With r2SCAN0, we obtain for HoLuF6 (Fm-3m) a static dielectric constant of 6.

Calculations on tetragonal Ag<sub>2</sub>MgGeTe<sub>4</sub> (I-4) (temperature: 900, bands: hse06, carriers: holes, doping: 19) with r2SCAN's bands fitted to HSE06's (with spin-orbit coupling) yield a band gap of the bands used, in HSE06 with spin-orbit coupling of 0.90 eV.

Calculations on tetragonal Rh<sub>7</sub>Ag<sub>2</sub>In<sub>8</sub> (I4/mmm) with PBEsol yield a shear modulus of 48 GPa and a Young's modulus of 130 GPa.

With r2SCAN's bands fitted to HSE06's (with spin-orbit coupling), we obtain for monoclinic Pb<sub>2</sub>SnGeTe<sub>4</sub> (Cm) (temperature: 600, bands: hse06, carriers: electrons, doping: 19) a band gap of the bands used, in HSE06 with spin-orbit coupling of 0.41 eV.